Computed values

Compound	Symmetry	Case	Theory	Remark	Result	experimental value
InBiO$_{2}$	-	(10-10) film, about 9 Å thick (on the ordered crystal's own axes)	v2-sregTM	-	near-Fermi-level density of states (DOS, window half-width ≈ 0.2 eV) 0.184 states/eV per atom	-
Li$_{3}$NbO$_{4}$	#217	Ga replacing Nb ($\mathrm{Ga_{Nb}}$), 1 in 4	HSE06	-	a-axis lattice constant 8.377 angstrom; ⟨d⟩ from the doped site to its 3 NNs 1.950 angstrom; change in average atomic volume -0.422 %	-
Ti$_{4}$InGeC$_{2}$	#187	-	r2SCAN	-	formation enthalpy -0.9 eV atom⁻¹	-
2H-SiC	#186	Ge replacing Si ($\mathrm{Ge_{Si}}$), 1 in 24	MGGAC	-	optical absorption threshold at 10 per micron 5.729 eV; optical reflectance for 589 nm light 18.57 %; refractive index at 589 nm 2.514; absorption index k at 589 nm 0.000; refractive index at 193 nm 3.757; absorption index k at 193 nm 0.618	-
BeTe	#136	Bi replacing Te ($\mathrm{Bi_{Te}}$), 1 in 16	OFR2	-	substitution energy E$_{sub}$ 2.3 eV	-
V (001)	#227	8.0 Å film	TM	doubtful: it includes the strain energy of another functional's geometry	γ$_{surf}$ 3.3 J/m2	V (bcc, Im-3m): mean surface energy = 2.5 J/m²
Hg5S2Se2Te	I-4m2	-	vdW-DF3-opt2	doubtful: it includes the strain energy of another functional's geometry	formation enthalpy -0.1 eV atom⁻¹	-
NaCaCoH$_{6}$	#216	neutral Ca vacancy ($\mathrm{V_{Ca}}$), 36-atom cell, from the pure elements	PBEsol	-	E$_{f}$ 7.0 eV	-